Computed values

C13H13NO6 (P-1, no. 2) by DFT-HSE06 => computed band gap 2.96 eV
Ni(BF4)F (C2/c, no. 15) by r2SCAN+U => elastic constant C44 12.7 GPa, elastic constant C55 48.6 GPa, elastic constant C66 15.6 GPa, elastic constant C15 24.2 GPa, elastic constant C25 -6.7 GPa, elastic constant C35 -16.2 GPa
Sr4SnRuO8 (P4/mmm, no. 123) by DFT-r2SCAN => bulk elastic modulus 134 GPa
ZrNbCAs (P-3m1, no. 164) by DFT-r2SCAN => nearest-neighbour bond length d(Nb–C) 2.26 Å, nearest-neighbour bond length d(Zr–C) 2.33 Å, nearest-neighbour bond length d(Nb–As) 2.66 Å
Pr6CoBr10 (P-1, no. 2) by r2SCAN+rVV10 => net magnetisation without the 4f contribution 0.00 μB per formula unit
HoB6O9(OH)3 (R3c, no. 161) by DFT-r2SCAN => volume 9.5 A^3/atom
Hf3Ti2Cu3 (Immm, no. 71) by DFT-r2SCAN => unscreened plasma frequency 2.30 eV, rms Fermi velocity ⟨v_F²⟩^(1/2) 1.88 ×10⁵ m/s, ρ0λ product 19.5 ×10⁻¹⁶ Ω m², plasma frequency along the direction where it is lowest 2.02 eV, largest principal plasma frequency 2.57 eV, resistivity × MFP along the best axis 17.0 ×10⁻¹⁶ Ω m²
CaCuSn3 (Cmmm, no. 65) by DFT-r2SCAN => reflectance at a wavelength of 450 nm 58 %, reflectance at a wavelength of 550 nm 60 %, reflectance at a wavelength of 633 nm 62 %, reflectance at a wavelength of 650 nm 62 %